Calculated properties

AsCdMn2N [#63] by SevenNet-l3i5 (machine-learned potential) (remark: doubtful: it relaxed to a cell whose proportions differ from the given one's by over 8%) -> formation energy 0.01 eV/atom